SevenNet-l3i5 (machine-learned potential) run on Mg₂IrPtCu₄ [I4/mmm, No. 139] finished: modulus of rigidity (Hill average) = 56.77 GPa, isotropic Young's modulus in the Voigt–Reuss–Hill (VRH) scheme = 149.5 GPa, elastic stiffness constant C11 = 230.0 GPa, elastic stiffness constant C12 = 69.58 GPa, elastic stiffness constant C13 = 110.1 GPa, elastic stiffness constant C33 = 185.6 GPa
SevenNet-l3i5 (machine-learned potential) run on ZnLuNO [Pmma, No. 51] finished: modulus of rigidity (Hill average) = 37.28 GPa, isotropic Young's modulus in the Voigt–Reuss–Hill (VRH) scheme = 101.6 GPa, νH = 0.363, polycrystalline longitudinal sound velocity = 4.590 km s⁻¹, polycrystalline shear wave velocity = 2.131 km s⁻¹, Debye characteristic temperature from elastic data = 298.8 K
SevenNet-0 (machine-learned potential) run on Li₂NbBiO₆ [R3̄, No. 148] finished: modulus of rigidity (Hill average) = 57.97 GPa, isotropic Young's modulus in the Voigt–Reuss–Hill (VRH) scheme = 144.0 GPa, elastic stiffness constant C11 = 172.0 GPa, elastic stiffness constant C12 = 47.58 GPa, elastic stiffness constant C13 = 60.34 GPa, elastic stiffness constant C33 = 158.5 GPa
MACE-MPA-0 (machine-learned potential) run on Hf₂TaW₂N₅ [P3m1, No. 156] finished: modulus of rigidity (Hill average) = 128.1 GPa, isotropic Young's modulus in the Voigt–Reuss–Hill (VRH) scheme = 336.1 GPa, elastic stiffness constant C11 = 485.1 GPa, elastic stiffness constant C12 = 200.4 GPa, elastic stiffness constant C13 = 178.1 GPa, elastic stiffness constant C33 = 606.0 GPa
PET-OMAD-S (machine-learned potential) run on CaZrN₂ [R3̄m, No. 166] finished: modulus of rigidity (Hill average) = 127.6 GPa, isotropic Young's modulus in the Voigt–Reuss–Hill (VRH) scheme = 303.8 GPa, elastic stiffness constant C11 = 351.4 GPa, elastic stiffness constant C12 = 80.90 GPa, elastic stiffness constant C13 = 68.27 GPa, elastic stiffness constant C33 = 336.4 GPa
PET-OMAD-S (machine-learned potential) run on Al₄BiAsSb₂ [R3m, No. 160] finished: modulus of rigidity (Hill average) = 26.95 GPa, isotropic Young's modulus in the Voigt–Reuss–Hill (VRH) scheme = 68.75 GPa, elastic stiffness constant C11 = 89.87 GPa, elastic stiffness constant C12 = 31.68 GPa, elastic stiffness constant C13 = 29.06 GPa, elastic stiffness constant C33 = 99.70 GPa
PET-OMat-S (machine-learned potential) run on NiAuCu₂ [R3m, No. 160] finished: modulus of rigidity (Hill average) = 45.75 GPa, isotropic Young's modulus in the Voigt–Reuss–Hill (VRH) scheme = 124.7 GPa, elastic stiffness constant C11 = 228.0 GPa, elastic stiffness constant C12 = 128.8 GPa, elastic stiffness constant C13 = 106.0 GPa, elastic stiffness constant C33 = 232.0 GPa
MACE-MPA-0 (machine-learned potential) run on SrLaSi₂ [Pmc2₁, No. 26] finished: modulus of rigidity (Hill average) = 36.07 GPa, isotropic Young's modulus in the Voigt–Reuss–Hill (VRH) scheme = 88.16 GPa, νH = 0.222, polycrystalline longitudinal sound velocity = 4.754 km s⁻¹, polycrystalline shear wave velocity = 2.842 km s⁻¹, Debye characteristic temperature from elastic data = 314.9 K
PET-OMat-S (machine-learned potential) run on WMoIrRh [Pmmm, No. 47] finished: modulus of rigidity (Hill average) = 155.6 GPa, isotropic Young's modulus in the Voigt–Reuss–Hill (VRH) scheme = 397.5 GPa, νH = 0.277, polycrystalline longitudinal sound velocity = 5.624 km s⁻¹, polycrystalline shear wave velocity = 3.122 km s⁻¹, Debye characteristic temperature from elastic data = 420.3 K
PET-OMAD-S (machine-learned potential) run on CdSnSb₂ [I4̄2d, No. 122] finished: modulus of rigidity (Hill average) = 21.19 GPa, isotropic Young's modulus in the Voigt–Reuss–Hill (VRH) scheme = 54.92 GPa, elastic stiffness constant C11 = 64.24 GPa, elastic stiffness constant C12 = 36.06 GPa, elastic stiffness constant C13 = 35.23 GPa, elastic stiffness constant C33 = 61.73 GPa
PET-MAD-S 1.6 (machine-learned potential) run on Ti5GaAl4 [P4/mmm] finished: modulus of rigidity (Hill average) = 69.54 GPa, isotropic Young's modulus in the Voigt–Reuss–Hill (VRH) scheme = 173.1 GPa, elastic stiffness constant C11 = 209.2 GPa, elastic stiffness constant C12 = 45.53 GPa, elastic stiffness constant C13 = 84.55 GPa, elastic stiffness constant C33 = 169.0 GPa
PET-OMat-S (machine-learned potential) run on RbMgAgTe2 [I-4m2] finished: modulus of rigidity (Hill average) = 8.14 GPa, isotropic Young's modulus in the Voigt–Reuss–Hill (VRH) scheme = 21.39 GPa, elastic stiffness constant C11 = 45.82 GPa, elastic stiffness constant C12 = 7.10 GPa, elastic stiffness constant C13 = 10.27 GPa, elastic stiffness constant C33 = 28.40 GPa
PBEsol run on InSb₂S [P1̄, No. 2] finished: modulus of rigidity (Hill average) = 17.37 GPa, isotropic Young's modulus in the Voigt–Reuss–Hill (VRH) scheme = 42.60 GPa, νH = 0.226, polycrystalline longitudinal sound velocity = 2.863 km s⁻¹, polycrystalline shear wave velocity = 1.703 km s⁻¹, Debye characteristic temperature from elastic data = 187.0 K
PET-OMat-S (machine-learned potential) run on Ni₂InSn [P6₃/mmc, No. 194] finished: modulus of rigidity (Hill average) = 43.74 GPa, isotropic Young's modulus in the Voigt–Reuss–Hill (VRH) scheme = 115.7 GPa, elastic stiffness constant C11 = 185.7 GPa, elastic stiffness constant C12 = 89.12 GPa, elastic stiffness constant C13 = 78.70 GPa, elastic stiffness constant C33 = 132.9 GPa
PET-MAD-S 1.6 (machine-learned potential) run on Ca₃SnPb₂Se₆ [C2/m, No. 12] finished: modulus of rigidity (Hill average) = 29.61 GPa, isotropic Young's modulus in the Voigt–Reuss–Hill (VRH) scheme = 74.43 GPa, highest zone-center phonon frequency of the computed cell = 176.2 cm⁻¹, excess enthalpy over a mechanical mixture of P4/mmm CaPbSe₂ and P4/mmm CaSnSe₂ = 1.400 meV/atom, νH = 0.257, polycrystalline longitudinal sound velocity = 4.005 km s⁻¹
PET-OMat-S (machine-learned potential) run on TiNi₆Si₄ [P6̄m2, No. 187] finished: modulus of rigidity (Hill average) = 71.13 GPa, isotropic Young's modulus in the Voigt–Reuss–Hill (VRH) scheme = 188.8 GPa, elastic stiffness constant C11 = 267.4 GPa, elastic stiffness constant C12 = 138.2 GPa, elastic stiffness constant C13 = 144.7 GPa, elastic stiffness constant C33 = 249.7 GPa
PBEsol run on KLiS [P4/nmm] finished: modulus of rigidity (Hill average) = 19.12 GPa, isotropic Young's modulus in the Voigt–Reuss–Hill (VRH) scheme = 47.45 GPa, elastic stiffness constant C11 = 61.87 GPa, elastic stiffness constant C12 = 12.30 GPa, elastic stiffness constant C13 = 20.37 GPa, elastic stiffness constant C33 = 45.82 GPa
MACE-MPA-0 (machine-learned potential) run on RbK₂LuBr₆ [R3, No. 146] finished: modulus of rigidity (Hill average) = 4.21 GPa, isotropic Young's modulus in the Voigt–Reuss–Hill (VRH) scheme = 11.25 GPa, elastic stiffness constant C11 = 18.63 GPa, elastic stiffness constant C12 = 9.87 GPa, elastic stiffness constant C13 = 9.06 GPa, elastic stiffness constant C33 = 12.62 GPa
PET-OMAD-S (machine-learned potential) run on CaLaAsTe [R3m, No. 160] finished: modulus of rigidity (Hill average) = 23.35 GPa, isotropic Young's modulus in the Voigt–Reuss–Hill (VRH) scheme = 59.21 GPa, elastic stiffness constant C11 = 72.18 GPa, elastic stiffness constant C12 = 22.66 GPa, elastic stiffness constant C13 = 32.67 GPa, elastic stiffness constant C33 = 62.61 GPa
MACE-MPA-0 (machine-learned potential) run on Ni₂AgSb [Fm3̄m, No. 225] finished: modulus of rigidity (Hill average) = 12.54 GPa, isotropic Young's modulus in the Voigt–Reuss–Hill (VRH) scheme = 36.33 GPa, elastic stiffness constant C11 = 124.0 GPa, elastic stiffness constant C12 = 116.9 GPa, elastic stiffness constant C44 = 27.02 GPa, νH = 0.449
MACE-MPA-0 (machine-learned potential) run on Ga₂B₅As₂Sb₅ [R3m, No. 160] (remark: doubtful: it relaxed to a cell whose proportions differ from the given one's by over 8%) finished: modulus of rigidity (Hill average) = 25.43 GPa, isotropic Young's modulus in the Voigt–Reuss–Hill (VRH) scheme = 68.63 GPa, elastic stiffness constant C11 = 114.4 GPa, elastic stiffness constant C12 = 49.66 GPa, elastic stiffness constant C13 = 63.79 GPa, elastic stiffness constant C33 = 99.86 GPa
PET-OMat-S (machine-learned potential) run on MnFeAgAl₃ [I4/mmm, No. 139] finished: modulus of rigidity (Hill average) = 49.86 GPa, isotropic Young's modulus in the Voigt–Reuss–Hill (VRH) scheme = 130.9 GPa, highest zone-center phonon frequency of the computed cell = 364.3 cm⁻¹, excess enthalpy over a mechanical mixture of P4/mmm Fe₂AgAl₃ and P4/mmm Mn₂AgAl₃ = 22.00 meV/atom, νH = 0.312, polycrystalline longitudinal sound velocity = 5.528 km s⁻¹
PET-OMat-S (machine-learned potential) run on ordered Zn₀.₅Cd₀.₅Se₀.₇₅Te₀.₂₅ [Pm, No. 6] finished: modulus of rigidity (Hill average) = 17.81 GPa, isotropic Young's modulus in the Voigt–Reuss–Hill (VRH) scheme = 47.13 GPa, νH = 0.323, polycrystalline longitudinal sound velocity = 3.586 km s⁻¹, polycrystalline shear wave velocity = 1.834 km s⁻¹, Debye characteristic temperature from elastic data = 200.9 K
SevenNet-0 (machine-learned potential) run on CsCuAlF₆ [C2, No. 5] finished: modulus of rigidity (Hill average) = 11.58 GPa, isotropic Young's modulus in the Voigt–Reuss–Hill (VRH) scheme = 30.79 GPa, νH = 0.330, polycrystalline longitudinal sound velocity = 3.561 km s⁻¹, polycrystalline shear wave velocity = 1.794 km s⁻¹, Debye characteristic temperature from elastic data = 231.5 K